First-principles data

When the reaction O-H* + SiH2I2 → O-SiHI2* + H2 (first ligand exchange) on amorphous SiO2 with 4.1 OH per nm² (1.45 nm² cell) is calculated with r²SCAN+rVV10 (remark: one patch of a glass that a learned potential made), the d_Si–O (newly formed bond, final state) is 1.64 angstrom and the d_H–O (newly formed bond, final state) is 0.97 angstrom.